At the HSE level, Sc_Hf-W_Hf in baddeleyite-type hafnium(IV) oxide (charge +2, spin 1/2, about C1 symmetry, nucleus: O with 1 W at 1.98 Å, 1 Hf at 2.10 Å and 1 Sc at 2.10 Å, 2.75 Å from the atom with the most spin) shows an isotropic ¹⁷O hyperfine coupling a of -6.12 MHz, an axial ¹⁷O hyperfine coupling b (A∥ = a + 2b) of -4.39 MHz, a quadrupole coupling eQVzz/h of ¹⁷O of -3.10 MHz, a field-gradient asymmetry η of 0.35, a net spin on the atom (in its Voronoi cell) of 0.024 electrons and a net s spin on the atom (in its PAW sphere) of 0.001 electrons.